DFT results

crystal & space group & functional & remark & formation energy [eV/atom] & observed \\
\hline
Hf2Cd & I4/mmm & PBE & doubtful: it includes the strain energy of another functional's geometry & -0.06 & - \\
Cu3OI & Pm-3m & PBEsol & - & -0.06 & - \\
ZrIr3 & P63/mmc & r2SCAN & - & -0.75 & - \\
ZrNbCN & P3m1 & SevenNet-l3i5 (machine-learned potential) & - & -1.05 & - \\
Cr3Si-type Ti3Pt & - & PBE & - & -0.63 & - \\
ordered Cd0.5Hg0.5Se & P-4m2 & MS2 & - & -0.37 & - \\
B2 AlPt & - & PBEsol & - & -0.94 & AlPt (P213): formation enthalpy -47.95 kcal/mol (298 K) \\
NaInSe2 & I4/mcm & PBEsol & - & -0.78 & - \\